Simulation summary

According to r²SCAN+SOC, AgRb2GaF6 (space group P-3m1) has a conduction-band effective mass of 0.63 m₀.
According to PBEsol, HgMn3STe3 (space group C2) has a conduction-band effective mass of 0.30 m₀.
At the r2SCAN level, Pb5SnTe6 (space group P-3m1) (remark: doubtful) shows a conduction-band effective mass of 0.15 m₀.
According to PBEsol, ZnAsP (space group I212121) has a conduction-band effective mass of 0.21 m₀.
According to r2SCAN, Rb2PdF3Br (space group Amm2) (remark: doubtful) has a conduction-band effective mass of 1.56 m₀.
According to SG4, Al3BN2P2 (space group Cm) (remark: doubtful: the gap is so narrow that the bands may be inverted) has a conduction-band effective mass of 0.36 m₀.
At the r2SCAN level, SnSi3O8 (space group Pmmm) shows a conduction-band effective mass of 0.38 m₀.
According to r2SCAN, Mg3Ge2CN6 (space group C2/m) has a conduction-band effective mass of 0.48 m₀.
According to PBEsol, Na2AsPS4 (space group P1) has a conduction-band effective mass of 0.58 m₀.
At the PBEsol level, SrTe2O6 (space group R3) shows a conduction-band effective mass of 1.76 m₀.
At the PBEsol level, Bi5SbO8S (space group P1) shows a conduction-band effective mass of 0.45 m₀.
According to r2SCAN, BaSrAuSb (space group F-43m) has a conduction-band effective mass of 0.18 m₀.
According to r²SCAN+D3(BJ)-ATM, Mg3Hf2ZrIr3Al3 (space group Imm2) (remark: doubtful) has a conduction-band effective mass of 1.27 m₀.
At the r²SCAN+D3(BJ) level, Ca2CdI5Br (space group Cm) (remark: doubtful) shows a conduction-band effective mass of 0.72 m₀.
According to PBEsol, Cs2ZnSi (space group Cmcm) (remark: doubtful) has a conduction-band effective mass of 0.40 m₀.
At the r2SCAN level, GaAl2As2Bi (space group Cm) shows a conduction-band effective mass of 0.06 m₀.